{"formula": "AlO6PbSb", "sg": "P-31c", "xc": "r2SCAN shifted to the HSE06 gap", "theoretical onset above band gap [eV]": 0.13, "onset of direct absorption at 10 per μm [eV]": 4.18, "direct absorption at 589 nm [per μm]": 1.3, "efficiency of an ideal solar cell 0.5 μm thick by direct absorption [%]": 18.7}
{"formula": "Ag3SbTe3", "sg": "R-3", "xc": "r2SCAN+rVV10 shifted to the HSE06 gap", "theoretical onset above band gap [eV]": 0.24, "onset of direct absorption at 10 per μm [eV]": 1.22, "direct absorption at 589 nm [per μm]": 80, "efficiency of an ideal solar cell 0.5 μm thick by direct absorption [%]": 24.4}
{"formula": "La4N4OSr", "sg": "I4/m", "xc": "r2SCAN shifted to the HSE06 gap", "theoretical onset above band gap [eV]": 0.01, "onset of direct absorption at 10 per μm [eV]": 1.74, "direct absorption at 589 nm [per μm]": 15, "efficiency of an ideal solar cell 0.5 μm thick by direct absorption [%]": 32.5}
{"formula": "O13Pb4Sb2Zr2", "sg": "Imm2", "xc": "r2SCAN shifted to the HSE06 gap", "theoretical onset above band gap [eV]": 1.06, "onset of direct absorption at 10 per μm [eV]": 4.07, "direct absorption at 589 nm [per μm]": 0.00, "efficiency of an ideal solar cell 0.5 μm thick by direct absorption [%]": 0.7}